{"formula": "C2SiW", "sg": "P3m1", "case": "neutral W-on-Si antisite (site 1 of 2), 32-atom cell", "xc": "revTPSS", "D(E) averaged from about 0.4 eV below to about 0.4 eV above E_F [states/eV per atom]": 0.340}
{"formula": "WRuSi", "sg": "P31m", "case": "As substituting for Si (3-fold site), 1 in 9", "xc": "DFT (PBEsol)", "remark": "doubtful: the average over energy may be far from the value at the Fermi level itself, and can even change the other way", "D(E) averaged from about 0.4 eV below to about 0.4 eV above E_F [states/eV per atom]": 0.840}
{"formula": "TaNb2P3", "sg": "P-6m2", "case": "neutral P vacancy (next to 3 Nb and 3 Ta), 24-atom cell", "xc": "DFT (PBE)", "D(E) averaged from about 0.4 eV below to about 0.4 eV above E_F [states/eV per atom]": 0.407}
{"formula": "MgAl2", "sg": "I4/mmm", "case": "neutral Al-on-Mg antisite, 27-atom cell", "xc": "revTPSS", "D(E) averaged from about 0.4 eV below to about 0.4 eV above E_F [states/eV per atom]": 0.401}
{"formula": "S2Se2TiZr", "sg": "P-3m1", "case": "neutral vacancy on the S sublattice, 24-atom cell", "xc": "DFT (LDA)", "D(E) averaged from about 0.4 eV below to about 0.4 eV above E_F [states/eV per atom]": 0.410}
{"formula": "SiYb", "sg": "Cmcm", "case": "neutral O interstitial, 32-atom cell", "xc": "DFT (r2SCAN)", "D(E) averaged from about 0.4 eV below to about 0.4 eV above E_F [states/eV per atom]": 0.255}
{"formula": "TiNbB4", "sg": "P-3m1", "case": "neutral Nb-on-Ti antisite, 54-atom cell", "xc": "DFT (LDA)", "D(E) averaged from about 0.4 eV below to about 0.4 eV above E_F [states/eV per atom]": 0.266}
{"formula": "Fe8SSeTe6", "sg": "Amm2", "xc": "DFT (PBE)", "D(E) averaged from about 0.4 eV below to about 0.4 eV above E_F [states/eV per atom]": 0.737, "spin polarization near the Fermi level [%]": 6.38, "largest local spin magnetic moment μ_spin [μB]": 1.933, "ΔE_mix vs. I4mm Fe4STe3 and I4mm Fe4SeTe3 [meV/atom]": -0.206}
{"formula": "alpha-BiLi", "xc": "LAK", "D(E) averaged from about 0.4 eV below to about 0.4 eV above E_F [states/eV per atom]": 0.305}
{"formula": "GdSb2Y", "sg": "R-3m", "case": "neutral vacancy on the Y sublattice, 28-atom cell", "xc": "DFT (PBE)", "D(E) averaged from about 0.4 eV below to about 0.4 eV above E_F [states/eV per atom]": 0.443, "spin polarization near the Fermi level [%]": -14.42, "net spin magnetization integrated over the cell [μB]": 48.28, "largest local spin magnetic moment μ_spin [μB]": 6.956}
{"formula": "GeSn", "sg": "R-3m", "case": "substitutional P on the Ge site, 12.5% P", "xc": "PBE+D3(BJ)", "D(E) averaged from about 0.4 eV below to about 0.4 eV above E_F [states/eV per atom]": 0.166}
{"formula": "PtSTe", "sg": "P-3m1", "case": "Bi substituting for Te, 1 in 8", "xc": "rev-vdW-DF2", "D(E) averaged from about 0.4 eV below to about 0.4 eV above E_F [states/eV per atom]": 0.452}
{"formula": "CuSSe", "sg": "Pmn21", "xc": "DFT (r2SCAN)", "D(E) averaged from about 0.4 eV below to about 0.4 eV above E_F [states/eV per atom]": 0.455}
{"formula": "HfSi4Ti", "sg": "Amm2", "xc": "DFT (r2SCAN)", "D(E) averaged from about 0.4 eV below to about 0.4 eV above E_F [states/eV per atom]": 0.247}
{"formula": "SrCuOS", "sg": "Pm", "xc": "DFT (r2SCAN)", "D(E) averaged from about 0.4 eV below to about 0.4 eV above E_F [states/eV per atom]": 0.304}
{"formula": "Ge4Si3Sn", "sg": "Cm", "case": "substitutional Al on the Si site (site 1 of 3), 1 in 12", "xc": "optB88-vdW", "D(E) averaged from about 0.4 eV below to about 0.4 eV above E_F [states/eV per atom]": 0.115}
{"formula": "hexagonal close-packed Al", "case": "(10-10) facet, 14.8 Å film", "xc": "DFT (PBEsol)", "D(E) averaged from about 0.4 eV below to about 0.4 eV above E_F [states/eV per atom]": 0.445}
{"formula": "alpha-Ti", "case": "neutral vacancy, 36-atom cell", "xc": "DFT (PBEsol)", "D(E) averaged from about 0.4 eV below to about 0.4 eV above E_F [states/eV per atom]": 1.246}
{"formula": "MnP-type GeNi", "case": "(010) facet, 3.5 Å film", "xc": "DFT (PBE)", "D(E) averaged from about 0.4 eV below to about 0.4 eV above E_F [states/eV per atom]": 0.657}
{"formula": "C6Ge2Si7Sn", "sg": "Pm", "xc": "DFT (r2SCAN)", "D(E) averaged from about 0.4 eV below to about 0.4 eV above E_F [states/eV per atom]": 0.095}
{"formula": "CSi5", "sg": "P-6m2", "case": "neutral Si-on-C antisite, 36-atom cell", "xc": "LAK", "D(E) averaged from about 0.4 eV below to about 0.4 eV above E_F [states/eV per atom]": 0.049}
{"formula": "MoS2Se2V", "sg": "P3m1", "case": "neutral H interstitial, 24-atom cell", "xc": "r²SCAN+rVV10", "D(E) averaged from about 0.4 eV below to about 0.4 eV above E_F [states/eV per atom]": 0.136, "spin polarization near the Fermi level [%]": -27.99, "net spin magnetization integrated over the cell [μB]": 2.576, "largest local spin magnetic moment μ_spin [μB]": 0.902}
{"formula": "GeSi5Sn2", "sg": "R3m", "case": "substitutional P on the Si site (next to 4 Si), 1 in 20", "xc": "DFT (PBEsol)", "D(E) averaged from about 0.4 eV below to about 0.4 eV above E_F [states/eV per atom]": 0.139}
{"formula": "BaEuSi4", "sg": "P-3m1", "case": "neutral C interstitial, 24-atom cell", "xc": "DFT (r2SCAN)", "D(E) averaged from about 0.4 eV below to about 0.4 eV above E_F [states/eV per atom]": 0.597, "spin polarization near the Fermi level [%]": 39.76, "net spin magnetization integrated over the cell [μB]": 27.31, "largest local spin magnetic moment μ_spin [μB]": 6.732}
{"formula": "C7Mo6W", "sg": "P-6m2", "xc": "DFT (r2SCAN)", "D(E) averaged from about 0.4 eV below to about 0.4 eV above E_F [states/eV per atom]": 0.199}
{"formula": "LaSn8Sr", "sg": "Amm2", "xc": "DFT (PBEsol)", "D(E) averaged from about 0.4 eV below to about 0.4 eV above E_F [states/eV per atom]": 0.500, "ΔE_mix vs. Cmcm SrSn4 and Cmcm LaSn4 [meV/atom]": 0.240}
{"formula": "TaNb3PN3", "sg": "Pm", "xc": "DFT (PBEsol)", "D(E) averaged from about 0.4 eV below to about 0.4 eV above E_F [states/eV per atom]": 0.153, "ΔE_mix vs. Pmm2 TaNb3N4 and Pmm2 TaNb3P4 [meV/atom]": 214.7}
{"formula": "CuRh2S4", "sg": "I41/amd", "xc": "DFT (PBEsol)", "remark": "doubtful", "D(E) averaged from about 0.4 eV below to about 0.4 eV above E_F [states/eV per atom]": 0.476}
{"formula": "As2Pd2Sr", "sg": "I4/mmm", "xc": "DFT (r2SCAN)", "D(E) averaged from about 0.4 eV below to about 0.4 eV above E_F [states/eV per atom]": 0.420}
{"formula": "In2Mg5", "sg": "C2/m", "case": "substitutional Ga on the In site (site 2 of 2), 25% Ga", "xc": "DFT (LDA)", "D(E) averaged from about 0.4 eV below to about 0.4 eV above E_F [states/eV per atom]": 0.375}
{"formula": "Al4CuNi", "sg": "P3m1", "case": "substitutional Hg on the Al site (next to 3 Ni), 1 in 16", "xc": "DFT (LDA)", "D(E) averaged from about 0.4 eV below to about 0.4 eV above E_F [states/eV per atom]": 0.377}
{"formula": "NbSe8TaTiV", "sg": "P-1", "xc": "DFT (PBE)", "D(E) averaged from about 0.4 eV below to about 0.4 eV above E_F [states/eV per atom]": 0.555, "spin polarization near the Fermi level [%]": 31.35, "largest local spin magnetic moment μ_spin [μB]": 1.457}